Within optB88-vdW, a 2D sheet of PbS2Se2Sn3 (+1.5% in-plane biaxial strain) (remark: doubtful) is found to have an ionization energy of 4.72 eV.

Within DFT (PBEsol), a 2D sheet of ordered W0.5Mo0.5S2 (+0.5% in-plane biaxial strain) is found to have an ionization energy of 5.86 eV.

A sheet of WMo3S8 was studied in DFT (PBEsol), where its ionization energy equals 5.91 eV.

A 2D sheet of SSeV (constrained to the MoSSe lattice) was studied in DFT (PBE), where its ionization energy equals 5.73 eV.

A 2D sheet of ClNZr (+1.2% in-plane biaxial strain) was studied in DFT (PBEsol), where its ionization energy equals 6.53 eV.

Within PBEsol+D3(BJ), a 2D sheet of As2Te3 (uniaxial strain of +1.5% parallel to the shortest primitive vector) is found to have an ionization energy of 4.82 eV.

Within r2SCAN meta-GGA, a sheet of SnS (+0.75% biaxial strain in its plane) (remark: doubtful: it relaxed to a cell whose proportions differ from the given one's by over 8%) is found to have an ionization energy of 5.06 eV.

A 2D sheet of ordered GeSe0.5Te0.5 (in-plane uniaxial ε = -2%, ⊥ shortest lattice translation) was studied in r2SCAN+rVV10, where its ionization energy equals 4.33 eV.

Within DFT-LDA, a sheet of Hg6Si2O7 is found to have an ionization energy of 4.98 eV.

Within r2SCAN meta-GGA, a sheet of CaCl2 (-1.2% biaxial strain in its plane) is found to have an ionization energy of 8.64 eV.

Within DFT (PBEsol), a 2D sheet of BiSbSe3 (uniaxial strain of +2% parallel to the shortest primitive vector) is found to have an ionization energy of 5.64 eV.

A 2D sheet of GeS6TaV (in-plane uniaxial ε = +6%, ⊥ shortest lattice translation) was studied in DFT (PBEsol), where its ionization energy equals 5.64 eV.

Within r2SCAN meta-GGA, a sheet of SnPtS2Se2 (+0.5% uniaxial strain in its plane, at right angles to a shortest lattice vector) (remark: doubtful) is found to have an ionization energy of 5.73 eV.

Within SCAN, a sheet of SnCdSSe (remark: doubtful) is found to have an ionization energy of 4.26 eV.

Within optB88-vdW, a 2D sheet of Bi2GeSe2Te2 (in-plane uniaxial ε = -1%, ⊥ shortest lattice translation) (remark: doubtful) is found to have an ionization energy of 4.60 eV.

Within DFT (PBE), a 2D sheet of GeO3Si (constrained to the GeTiO3 lattice) is found to have an ionization energy of 5.61 eV.

A 2D sheet of tungsten oxide (WO2) was studied in revPBE, where its ionization energy equals 6.37 eV.

Within DFT-LDA, a 2D sheet of SSeW is found to have an ionization energy of 5.72 eV.

A sheet of WSeTe (+0.75% uniaxial strain along a shortest lattice vector) was studied in HSE06@PBE (remark: doubtful), where its ionization energy equals 5.41 eV.

A 2D sheet of scandium aluminum oxide (ScAlO3) was studied in PBEsol+SOC (remark: doubtful), where its ionization energy equals 7.97 eV.

Within HSE06@PBE, a 2D sheet of ordered W0.5Mo0.5O3 (uniaxial strain of +2% in the sheet plane, transverse to the shortest primitive vector, no Poisson relaxation) (remark: doubtful) is found to have an ionization energy of 10.03 eV.

A sheet of GeBiSbTe4 (+1% biaxial strain in its plane) was studied in HSE06 hybrid DFT (remark: doubtful), where its ionization energy equals 5.02 eV.

A sheet of Sn2ZnO3 (+2% biaxial strain in its plane) was studied in DFT (PBE), where its ionization energy equals 5.08 eV.

Within DFT (PBE), a 2D sheet of BiS3Sb (in-plane uniaxial ε = -1.5%, ⊥ shortest lattice translation) (remark: doubtful) is found to have an ionization energy of 6.07 eV.

Within HSE06@PBE, a sheet of W3MoS8 is found to have an ionization energy of 5.92 eV.

A sheet of GaS (+2.4% biaxial strain in its plane) was studied in r2SCAN+D4, where its ionization energy equals 6.29 eV.

A 2D sheet of ordered Hf0.5Zr0.5Se2 (uniaxial strain of +1% parallel to the shortest primitive vector) was studied in rVV10, where its ionization energy equals 5.47 eV.

A sheet of ZrTiSnSe6 was studied in DFT (PBEsol), where its ionization energy equals 5.58 eV.

A sheet of Hf2ZrS6 (+1% biaxial strain in its plane) was studied in rev-vdW-DF2, where its ionization energy equals 6.63 eV.

Within r2SCAN meta-GGA, a 2D sheet of Ge2S5Sb2 is found to have an ionization energy of 5.65 eV.

Within DFT (PBE), a 2D sheet of ordered In0.5AlGa0.5Se3 (+1.2% in-plane biaxial strain) (remark: doubtful) is found to have an ionization energy of 5.88 eV.

A 2D sheet of Bi5SbSeTe8 (+1% in-plane biaxial strain) was studied in r2SCAN meta-GGA, where its ionization energy equals 5.50 eV.